[r²SCAN] amorphous InGaZnO4 (cooled at 270 K/ps), Zn atom (with a share of the trapped electrons; neighbours O at 1.98, 2.05 and 2.23 Å; nearest metal In at 2.66 Å; 1.99 Å from the defect) at an O vacancy holding one H (charge -1; as H on metal; the missing O was bonded to 2 In, 1 Ga and 1 Zn; nearest metals In at 1.9 Å, Ga at 1.9 Å, Zn at 2.0 Å, In at 2.7 Å and Ga at 3.6 Å) (remark: not checked against measurements; a learned potential made the glass; it may ionize in a larger cell; metals trap two of the electrons, and in HSE06 such forms are almost never as stable as charge +1; without the cell's charged background, about 0.2 eV higher per unit of positive charge; with the core hole its sign may differ): ΔE_B(Zn 1s, initial state) with respect to the pristine-film Zn average = 0.77 eV, initial-state zinc 1s core-electron binding energy minus that of the same atom without the defect = 0.36 eV